First-principles data

r2SCAN with HSE06 band edges predicts that Li on the Ca site (Li$_\text{Ca}$) in Ca$_2$ZrTiSi$_2$O$_{10}$ (P$\bar{1}$) (in the growth that favours it most) (remark: further charges may be stable) has a formation energy ΔE$_f$ with the Fermi level at the center of the bandgap of 0.85 eV.